First-principles data

Formula, Symmetry, Case, Functional, Work function Φ [eV]
Ba4AsP, P4/mmm, "(101) surface, 17.6 Å film", r2SCAN+D3(BJ), 1.98
ScHfAu₄ intermetallic, -, "thin film exposing the (010) face, about 9 Å thick ({100} on the underlying tetragonal axes)", GAM, 3.96
Zr2CuZn6, P-3m1, "(0001) surface, 11.0 Å film", BEEF-vdW, 4.59
Sc₄Cu₂ZnAl intermetallic, R3̄m, "(112̄0) surface, 11.6 Å film", GGA-PBEsol, 3.84
SrAl intermetallic, R3̄m, "(112̄0) surface, 8.9 Å film", LDA, 3.31
(100)-oriented B11 AuTi surface, -, 8.3 Å film, GGA-PBEsol, 3.83
Ca₄Pt₂Pd intermetallic, -, "thin film exposing the (0001) face, about 8 Å thick (on the ordered crystal's own axes)", GGA-PBEsol, 2.50
Ti₃NbRu₄ intermetallic, P4/mmm, "(110) surface, 8.7 Å film", r²SCAN, 4.57